Simulation summary

formula & space group & case & functional & result \\
\hline
cubic intermetallic LaFe$_2$ & Fd$\bar{3}$m, cubic & neutral La vacancy defect (Vac$_{La}$), supercell of 24 atoms & PBEsol+DMFT & largest paramagnetic-state d-shell local moment at long times 1.799 μ_B; largest unscreened (instantaneous) d-shell local moment 2.378 μ_B \\
tetragonal intermetallic FeCo$_3$Ga$_2$ & P4/mmm, tetragonal & - & PBEsol+DMFT & largest paramagnetic-state d-shell local moment at long times 2.530 μ_B; largest unscreened (instantaneous) d-shell local moment 2.752 μ_B \\
tetragonal intermetallic Ni$_4$Zn & I4/m, tetragonal & - & PBEsol+DMFT & largest paramagnetic-state d-shell local moment at long times 0.221 μ_B; largest unscreened (instantaneous) d-shell local moment 0.999 μ_B; quasiparticle mass enhancement 1/Z 2.033 \\
Ta2WVS8 & P-6m2 & Br substituting for S (site 4 of 4), 1 in 24 & PBEsol+DMFT & largest paramagnetic-state d-shell local moment at long times 0.581 μ_B; largest unscreened (instantaneous) d-shell local moment 1.841 μ_B \\
CdCo2F6 & P-31m & (10-10) surface, 4.5 Å film & PBEsol+DMFT & largest paramagnetic-state d-shell local moment at long times 2.948 μ_B; largest unscreened (instantaneous) d-shell local moment 2.960 μ_B \\
D03 Fe3Ga & Fm-3m & - & PBEsol+DMFT & largest paramagnetic-state d-shell local moment at long times 2.265 μ_B; largest unscreened (instantaneous) d-shell local moment 2.569 μ_B \\
monoclinic Si$_2$CN$_4$ & Pc, monoclinic & vanadium incorporated on the Si sublattice, 1 of 8 replaced & PBEsol+DMFT & largest paramagnetic-state d-shell local moment at long times 0.996 μ_B; largest unscreened (instantaneous) d-shell local moment 1.652 μ_B \\
Co5NiS8 & F-43m & - & PBEsol+DMFT & largest paramagnetic-state d-shell local moment at long times 0.459 μ_B; largest unscreened (instantaneous) d-shell local moment 1.558 μ_B \\
monoclinic intermetallic Ta$_2$Fe$_7$NiRh$_2$ & Pm, monoclinic & distant pair & PBEsol+DMFT & largest paramagnetic-state d-shell local moment at long times 1.259 μ_B; largest unscreened (instantaneous) d-shell local moment 2.098 μ_B \\
rhombohedral ordered CrTa$_{0.5}$Nb$_{0.5}$C$_2$ & R$\bar{3}$m, rhombohedral & (11$\bar{2}$0) facet, film thickness 4.6 Å & PBEsol+DMFT & largest paramagnetic-state d-shell local moment at long times 0.783 μ_B; largest unscreened (instantaneous) d-shell local moment 2.022 μ_B; quasiparticle mass enhancement 1/Z 1.410 \\
orthorhombic copper zinc tin oxide (Cu$_2$ZnSnO$_4$) & Pmm2, orthorhombic & Mg incorporated on the Cu sublattice (Mg$_{Cu}$) (site 1 of 2), 1 of 8 replaced & PBEsol+DMFT & largest paramagnetic-state d-shell local moment at long times 0.832 μ_B; largest unscreened (instantaneous) d-shell local moment 0.934 μ_B \\
RhIn2 & I4/mcm & (101) surface, 4.3 Å film & PBEsol+DMFT & largest paramagnetic-state d-shell local moment at long times 0.044 μ_B; largest unscreened (instantaneous) d-shell local moment 1.133 μ_B \\
cation-ordered rock salt Li$_3$NbO$_4$ & - & Zn incorporated on the Li sublattice (Zn$_{Li}$), 1 of 12 replaced & PBEsol+DMFT & largest paramagnetic-state d-shell local moment at long times 0.803 μ_B; largest unscreened (instantaneous) d-shell local moment 1.508 μ_B \\
tetragonal intermetallic TiZnIn$_2$ & P4/mmm, tetragonal & Mn incorporated on the Ti sublattice (Mn$_{Ti}$), 12.5% Mn doping & PBEsol+DMFT & largest paramagnetic-state d-shell local moment at long times 3.393 μ_B; largest unscreened (instantaneous) d-shell local moment 3.545 μ_B \\
Co6SiGe2 & P-62m & - & PBEsol+DMFT & largest paramagnetic-state d-shell local moment at long times 0.516 μ_B; largest unscreened (instantaneous) d-shell local moment 1.478 μ_B \\
CuGaSiO4 & I212121 & neutral F interstitial, 28-atom cell & PBEsol+DMFT & largest paramagnetic-state d-shell local moment at long times 0.000 μ_B; largest unscreened (instantaneous) d-shell local moment 0.153 μ_B \\